Calculated properties

Crystal & Space group & Theory & NV (300 K) [cm⁻³] & Energy offset ΔE to the next same-spin valence band [eV] & Energy distance to the opposite-spin VBM [eV] \\
\hline
SrIn2NpF8 & Pmmm & r2SCAN meta-GGA & 1.9e+19 & 0.41 & 0.16 \\
Cu2PuBr6 & P21/c & r2SCAN+rVV10 & 5.8e+20 & 0.00 & 0.14 \\
monoclinic GdNaO₁₂P₄ & P2₁/c & r2SCAN meta-GGA & 8e+20 & 0.00 & 0.00 \\
LiSr3MoO6 & C2/c & r2SCAN+U & 5.6e+20 & 0.00 & 1.60 \\
tetragonal Br₄CoCu & I4̄ & r2SCAN+U+rVV10 & 1.7e+20 & 0.00 & 0.14 \\
monoclinic AcCl₈Na₂Np & P2/m & r2SCAN+rVV10 & 3.3e+20 & 0.09 & 1.89 \\
triclinic C₁₄H₁₀N₂O₆V & P1̄ & r2SCAN+rVV10 & 6.4e+20 & 0.00 & 1.10 \\
triclinic AmNaP₂S₆ & P1̄ & r2SCAN meta-GGA & 9.9e+19 & 0.04 & 0.30 \\
tetragonal Na₄O₅Os & I4 & r2SCAN meta-GGA & 2.3e+20 & 0.00 & 1.68 \\
rhombohedral Y₆CmO₁₂ & R3̄ & r2SCAN meta-GGA & 7.9e+20 & 0.00 & 0.04 \\
triclinic Na₃O₁₂Pu₄ & P1̄ & r2SCAN meta-GGA & 1.3e+20 & 0.11 & 0.23 \\
Y7PtBr12 & R-3 & r2SCAN+rVV10 & 2.9e+19 & 0.47 & 0.38 \\